At the r2SCAN meta-GGA level, an O atom (bonded to 2 Ga and 1 Zn; 2.81 Å from the defect) at interstitial H (charge +1; as a hydroxyl; nearest metals Ga at 2.3 Å, Ga at 2.4 Å, Zn at 2.5 Å, Zn at 2.9 Å and Ga at 3.1 Å) in amorphous In-Ga-Zn oxide (In:Ga:Zn = 1:3:2) (remark: not checked against measurements; a learned potential made the glass; includes a lasting rearrangement of the glass; without the cell's charged background, about 0.2 eV higher per unit of positive charge; with the core hole its sign may differ) shows an O 1s BE shift (initial state only) vs. mean O BE of the defect-free film of 0.03 eV and an initial-state ΔBE(O 1s) vs. the same atom without the defect of 0.13 eV. At the HSE06 hybrid DFT level, a Si vacancy with added 2 H near the interface of Si4O5N2 on Si(001) (1.0 Å into the Si from interface 1) (remark: one site in one model; shallow levels aren't counted; includes a wider rearrangement of the stack) shows a charge state stable for all Fermi levels in the Si band gap of 0.00 e. According to DFT (PBEsol), a cluster of 5 Pd atoms on the bare GaAs(110) surface (no chemical reaction with the support) (remark: the same calculation in r2SCAN+rVV10 missed its lab check; an atom lies within the surface; a larger cell may hold a lower, longer shape; rests on an intact structure that is metastable against reacting with the surface; the flat form isn't level) has an energy change on going from the flat-lying to the heaped or upright form of -0.06 eV. According to HSE06 on r2SCAN geometries, a Zn atom (bonded to 4 O; 3.54 Å from the defect) at interstitial H (charge +1; as a hydroxyl; nearest metals Zn at 2.4 Å, In at 2.5 Å, Zn at 2.5 Å, In at 2.6 Å and Zn at 3.0 Å) in amorphous InZnO_x (In/Zn = 1/3) (remark: such values missed their lab check; a learned potential made the glass) has a C_Q(⁶⁷Zn) of 36.8 MHz. At the ωB97X-D3(BJ) level, the gas-phase abstraction W((CH3)3CN)2(N(CH3)2)2 + OH → W((CH3)3CN)2(CH3NCH2)(N(CH3)2) + H2O shows a ΔS_rxn at 298 K and 1 bar of 24.1 J/(mol K) and a reaction zero-point energy change ΔE_ZPE of -4.7 kJ mol⁻¹. According to DD-PBE0 on HSE06 geometries, a boron-on-magnesium substitution paired with a sodium-on-magnesium substitution in magnesia in Fm-3m (charge state +1, total spin 1/2, approximate point group C1) has a total spin population on the B atoms of 0.00 electrons, a total spin population on the Mg atoms of -0.01 electrons, a total spin population on the Na atoms of 0.00 electrons and a total spin population on the O atoms of 1.01 electrons. At the r2SCAN meta-GGA level, a carbon interstitial defect in tantalum metal in P4_2/mnm (C at the most stable site, with 7 Ta neighbors, diamond reference) (remark: this method missed its lab check on heats of solution) shows a solution energy without ZPE correction of -0.87 eV. At the r2SCAN+rVV10//rev-vdW-DF2 level, SiH2I2* → SiHI2* + H* on Cl-precovered, Si-terminated tetragonal WSi2(112) (8.0 Cl/nm²) (1.24 nm² surface supercell) (remark: the same calculation in rev-vdW-DF2 missed its lab check on clean surfaces' barriers; the surface itself rearranges; the layer rearranges into a lower form than its reference; the layer has a lower arrangement that the search missed; counts from the reactant's rearranged layer; the top may be too high, as its layer is in a higher form than the reactant's; may include a further rebuilding of the surface; no saddle was found on the path) shows a forward barrier on the proposed reaction coordinate, measured from the adsorbed reactant of 1.52 eV and a height of the proposed path's energy maximum above the individually adsorbed products of 0.91 eV. According to DFT-LDA, a perovskite (SrHfO3)_8 cell with Zn occupying 1 and Ta occupying 2 of the Hf positions (minimum-energy configuration among those sampled, fully optimized, P-1 symmetry, a ≤ b ≤ c in pseudocubic notation) (remark: the same calculation in PBEsol on the r2SCAN+rVV10 structure missed its lab check) has a clamped-ion permittivity ε∞,a of 4.58, a bb component of the electronic dielectric tensor of 4.56 and an ε∞ along c of 4.58. At the HSE06-D3(BJ)//r2SCAN+rVV10 with a ωB97M-V cluster correction level, the etch step (*Ge)2(*GeH)SiF + HF(g) + H2O(g) → (*Ge)(*GeH)SiF2 + *GeH + H2O(g) (HF breaking the Si-Ge back bond, with H2O as the proton's relay) on H-covered Si0.5Ge0.5(100) surface (2×1, 1 H on each dimer atom) (cleavage of the 2.39 Å bond of the Si initially coordinated by F at 1.61 Å and Ge at 2.38, 2.39 and 2.45 Å, cell area 1.22 nm²) (remark: not checked against measurements; one random arrangement of the alloy) shows a total adsorption energy of the two co-adsorbed reactants (negative for exothermic adsorption) of -0.81 eV, a ΔE_rxn with reactants and products at infinite separation of -0.80 eV, a final-state energy relative to the separated reactants (products still adsorbed) of -1.13 eV and a desorption energy of the gas-phase product of 0.33 eV. According to r2SCAN meta-GGA, an aluminum-on-yttrium substitution paired with a germanium-on-yttrium substitution in C-type yttrium(III) oxide (net charge +1, on 6-fold Y (Y–O distance 2.28 Å) and 6-fold Y (Y–O distances 2.25 to 2.33 Å) sites) (remark: such values missed their lab check, which had only other elements) has an initial-state Y 3d ΔBE referenced to the defect-free host (1 atom, distance to defect center 5.2 Å, algebraic minimum over 2 nonequivalent sites at that distance) of 0.17 eV and an initial-state Y 3d core-level shift (CLS, binding-energy scale) from pristine bulk for one atom in the shell 5.2 Å from the defect center, higher in value of the shell's 2 site classes of 0.57 eV. According to r2SCAN+rVV10, the reaction Si-O-H* + GaMe3 → Si-O-GaMe2* + CH4 (next cycle's ligand exchange; following O-H* + SiCl4 → O-SiCl3* + HCl and then O-SiCl3* + H2O → O-SiCl2(OH)* + HCl and then O-SiCl2(OH)* + H2O → O-SiCl(OH)2* + HCl and then O-SiCl(OH)2* + H2O → O-Si(OH)3* + HCl; the grafted Si is bonded to one O of the surface) on α-cristobalite SiO2(101) with 4.9 single silanols per nm² (1.63 nm² cell) (remark: this method missed its lab check on barriers) has an E(TS) − E(adsorbed reactants) of 0.75 eV, a relative energy of the TS (separated reactants = 0) of -0.10 eV, a reverse barrier height measured from the adsorbed product state of 1.52 eV and an overall barrier height including desorption, max(Ej − Ei) over all states i and later states j of 0.75 eV. At the RPBE+D4 level, diffusion of the Ti vacancy along the coincidence interface of C54 TiSi2(001) with two sheets of graphene (matched at 1:4 surface cells, rotated by 0.1°, graphene strained by -2.8% and -3.4%, with a the shortest axis and c the longest) (remark: the same calculation in r2SCAN missed its lab check; an idealized interface; may depend on the cell's width; its electronic state is unsure; its dispersion energy is unsure) shows a segregation energy relative to the same defect in bulk TiSi2 (negative = favourable) of -2.87 eV. At the r2SCAN meta-GGA level, diffusion of the interstitial C along the coincidence interface of RuAl(110) with Ti(0001) (domain matching at 10:18 surface unit cells, 5.3° twist, Ti carrying strains of -2.2% and -4.2%) (remark: this method missed its lab check; an idealized interface; the defect probably lies lower away from the interface) shows a segregation energy relative to the same defect in bulk RuAl (negative = favourable) of -1.59 eV. At the HSE06 on r2SCAN geometries level, an In atom (bonded to 6 O at 2.10 to 2.23 Å) in amorphous In-Zn oxide (In:Zn = 5:1) (defect-free, quenched sample 4) (remark: such values missed their lab check, which had only other elements; a learned potential made the glass; the sign means little, as η is near 1) shows an indium-115 quadrupolar coupling C_Q of 108 MHz. According to DFT (PBEsol), a large monolayer-high island on the (110) surface of copper in Fm-3m (unreconstructed, Wulff construction at 0 K using steps along [1-10], [1-12] and [001]) (remark: the same calculation in r2SCAN+rVV10 missed its lab check; not converged with the slab's thickness or the k-mesh; sensitive to numerical error, as the lowest step costs so little) has a greatest island width divided by narrowest island width of 15.93 and a fraction of the island perimeter made up of steps along [001] of 6 %. According to PBE0-D3(BJ)//ωB97X-D3(BJ), gaseous Hf(OMe)4(PMe3) (name: tetramethoxo(trimethylphosphine)hafnium) (remark: not checked against measurements) has an ionisation energy (vertical) of 8.15 eV and an adiabatic IP of 7.19 eV. At the r2SCAN ΔSCF on r2SCAN+rVV10 geometries level, an O atom (bonded to C, and to Zr of the surface) of intact adsorbed EtCOOH on bare monoclinic ZrO2(-111) (coverage 0.75 per nm²) (remark: not checked against measurements; at best metastable, as a reacted form is lower; a bond of the surface opens) shows a ΔBE O 1s vs. gaseous propionic acid reference (O bonded to C) of -1.89 eV, an initial-state part of the O 1s shift (relative to O bonded to C in gaseous EtCOOH) of 0.13 eV and a final-state (screening) part of the O 1s shift (relative to O bonded to C in gaseous EtCOOH) of -2.02 eV. At the DFT (PBEsol) level, one Re atom adsorbed on the bare (0001) surface of α-Al2O3 (remark: the same calculation in r2SCAN+rVV10 missed its lab check on barriers) shows an adatom migration barrier for hopping in the most favorable direction of 0.245 eV. At the HSE06 ΔSCF on r2SCAN+rVV10 geometries level, a Cl atom (in Cl4Ta; bonded to Ta) of reacted TaCl5 (split into Cl4Ta (on Ga and O) and Cl (on Ga)) on clean (010) surface of β-Ga2O3 (θ = 0.73 nm⁻²) (remark: its lab check passed, but had no case like this; the surface is metastable, as it has a lower form; other products may be lower) shows a Cl 2p3/2 core-level binding energy (CLBE, from the surface's pre-adsorption vacuum level, aligned to one measured peak) of 204.48 eV. According to ωB97M-V/C-PCM//B3LYP-D4 with no outer waters, aqueous complex formation ([Cd(C2H8N2)(H2O)4]^2+ + C2H8N2 = [Cd(C2H8N2)2(H2O)2]^2+ + 2 H2O) (ligand, in any protonation state: ethylenediamine) (remark: the same calculation in ωB97M-V/SMD missed its lab check) has a binding constant expressed as log10 K at 25 °C of 12.1. At the HSE06 on r2SCAN geometries level, an O atom (bonded to 3 Ga at 1.86 to 2.02 Å) in amorphous GaZnO_x (Ga/Zn = 5/1) (non-defective cell, melt-quench realization 7) (remark: such values missed their lab check; a learned potential made the glass) shows a nuclear quadrupole coupling constant C_Q of ¹⁷O of 6.43 MHz. At the r2SCAN molecular dynamics level, the recoil ejection of TiO from the surface of TiN(100) slab, bare before N was replaced by 2 O at 11.2 per nm² (TiO kicked as a unit along the outward surface normal, shared ligands included, bound by 4 Ti-O and 2 O-Ti bonds, Ti 0.44 Å below the topmost atom, 0.71 nm² supercell, T = 0 K, one 11.08 eV recoil trajectory) shows a restoring force on TiO at 9.19 fs of 3.09 eV/Å, a restoring force on TiO at 19.46 fs of 4.11 eV/Å, a restoring force on TiO at 30.88 fs of 4.22 eV/Å, a restoring force on TiO at 44.63 fs of 3.63 eV/Å, a restoring force on TiO at 61.09 fs of 2.51 eV/Å and a restoring force on TiO at 83.55 fs of 1.33 eV/Å. At the binary-encounter-Bethe (BEB) theory on G0W0 levels//ωB97X-D3(BJ) level, gaseous Se(OMe)2 (name: dimethoxoselenium) (remark: this method missed its lab check) shows a peak electron-impact TICS of 13.7 Å².